First-principles data

HSE12s gives the (11-20) surface of MgSc4PdCu2 [R-3m, rhombohedral] (4.7 Å film) a vacuum work function of 3.57 eV.
BEEF-vdW predicts that Ca2MgTl4Al2 [C2/m, monoclinic] has a calculated VBM–CBM gap of 0.00 eV.
PBEsol predicts that neutral Cu on the P site in AgCu5P [P4/mmm, tetragonal] (28-atom cell) has an average DOS within approximately ±0.4 eV of the Fermi level of 0.339 states/eV per atom.
rev-vdW-DF2 predicts that Ge6TeSeS4 [Cm, monoclinic] has a heat of formation of -0.35 eV per atom.
r2SCAN predicts that LaYLu2O6 [Pmn21] (remark: doubtful: it includes the strain energy of another functional's geometry) has a mixing energy relative to LaLuO3 and YLuO3 in the Pnma structure of 4.269 meV/atom.
PBEsol predicts that a thin (100)-oriented layer of SrFeCoSi2 (about 12 Å thick) has a vacuum work function of 3.86 eV.
PBEsol gives the (100) surface of Ni8SnAs2 [P-1] (4.1 Å film) an average DOS within approximately ±0.2 eV of the Fermi level of 0.892 states/eV per atom.
HISS gives Pd2Si5GeP4 [P1, triclinic] a directionally averaged hole effective mass (harmonic mean) of 0.308 m_0 and a mixing energy relative to PdSi3P2 and PdGe3P2 in the P1 structure of 12.06 meV/atom.